Calculated properties

breakdown of CH₃OH already adsorbed on ruthenium (101̄1) into CH₃* and OH* | r2SCAN+rVV10//rev-vdW-DF2 (remark: the same calculation in rev-vdW-DF2 missed its lab check) | activation barrier from the adsorbed reactant 1.45 eV | energy of the transition state relative to the gas-phase reactant 0.48 eV
amorphous InGaZnO₄ quenched at 270 K/ps, O atom (bonded to 1 In, 1 Ga and 2 Zn at 1.89 to 2.17 Å), defect-free, quenched sample 6 | r2SCAN with semicore states (remark: such values missed their lab check; a learned potential made the glass) | quadrupole coupling C_Q of ¹⁷O 1.82 MHz
cobalt monoaluminide in Pm3̄m, free-standing (110) nanofilm (thickness 1.2 nm), 6 atomic layers, with 8.9 N atoms/nm² adsorbed in an ordered layer on the top face, 300 K, current along [001] | GGA-PBEsol (remark: not checked against measurements; the adsorbed layer is unstable against desorbing as molecules) | ballistic conductance per width 7.67 G₀/nm | ballistic conductance per cross-sectional area 0.496 ×10¹⁵ S/m² | ratio to the bulk's ballistic conductance per area 1.02 | ratio to the bulk's conductivity (at the same constant relaxation time) 0.646 | ratio to the clean film's ballistic conductance (along the same crystal direction) 0.740
amorphous In-Zn oxide (In:Zn = 2:1), nearest metal to an H on metal at interstitial H (charge -1) | LAK ΔSCF on r2SCAN geometries (remark: not checked against measurements; a learned potential made the glass; some sites aren't minima in HSE06; most sites probably have a lower form) | scatter (1σ) of the core-level In 3d binding-energy shift (over 4 sites where that is In) 0.18 eV